Simulation summary

At the DFT (PBEsol) level, the HfZr4Zn5 (110) surface in P4/mmm (7.0 Å film) shows a surface energy of 1.88 J/m². According to DFT (PBEsol), the (001) surface of La2Rh2Zn in C2/c (11.5 Å film) has a surface energy of 1.43 J/m². According to DFT (PBEsol), the Mg6Pt2Ag (10-10) surface in P-3m1 (15.9 Å film) has a surface energy of 1.05 J/m². According to DFT-LDA, the (110) surface of CuAl5 in Pmmm (4.5 Å film) (remark: doubtful: it includes the strain energy of another functional's geometry) has a surface energy of 1.04 J/m². At the HSEsol level, the KHO (010) surface in P2_1/c (7.9 Å film) (remark: doubtful: it includes the strain energy of another functional's geometry) shows a surface energy of 0.39 J/m². At the r2SCAN meta-GGA level, the MgCdS2 (100) surface in Pna2_1 (3.5 Å film) shows a surface energy of 0.42 J/m². At the BEEF-vdW level, the (100) surface of V5Al in Cmmm (8.6 Å film) (remark: doubtful: it includes the strain energy of another functional's geometry) shows a surface energy of 2.51 J/m². At the HSEsol level, the Pt8Al (100) surface in I4/mmm (16.5 Å film) (remark: doubtful: it includes the strain energy of another functional's geometry) shows a surface energy of 2.48 J/m². According to r2SCAN meta-GGA, the (010) surface of TiMo3 in Immm (6.6 Å film) has a surface energy of 2.93 J/m². According to HSEsol, the Ta5Mo2 (101) surface in I4/mmm (9.6 Å film) (remark: doubtful: it includes the strain energy of another functional's geometry) has a surface energy of 3.20 J/m². At the DFT (PBEsol) level, the MgGa5 (110) surface in C2/m (3.7 Å film) shows a surface energy of 0.81 J/m². At the r2SCAN+SOC level, the TaW2MoP4 (11-20) surface in P-6m2 (4.8 Å film) (remark: doubtful: it includes the strain energy of another functional's geometry) shows a surface energy of 2.27 J/m².